bare NiSi(010), in the setting Pnma, whose b is the shortest axis, surface Ni atom (bonded to H and 5 Si, and to Si of the adsorbate; 0.1 Å above the adsorbate-free surface's top heavy atom) beside intact adsorbed SiH2(NHtBu)2, coverage 0.44 per nm² / r²SCAN ΔSCF on r²SCAN+rVV10 geometries (remark: its lab check passed, but had no case like this; the thin slab distorts; the surface is metastable, as it has a lower form; its calibration, in a metal, may not carry over) / Ni 2p3/2 core-level binding energy (CLBE, Fermi-level reference, aligned to one measured peak): 853.46 eV